First-principles data

| crystal | symmetry | functional | ΔH_f [eV/atom] |
|---|---|---|---|
| MgHF | P4/nmm | RPA@r²SCAN | -1.90 |